DFT results

- Y₂Au₆Si₃ (P6̄2m, No. 189): r²SCAN density 11.27 g/cm³, energy above competing phases -5 meV/atom, cohesive energy 4.45 eV/atom, states at Fermi level 0.35 per eV per atom